## gas-phase dissociative ionization e⁻ + Sn(OtBu) → Sn + OtBu⁺ (rearranged) + 2 e⁻
r2SCAN-D4//ωB97X-D3(BJ) results
remark: not checked against measurements; an atom's spin-orbit lowering may be too small
0 K thermochemical limit for the reaction: 9.10 eV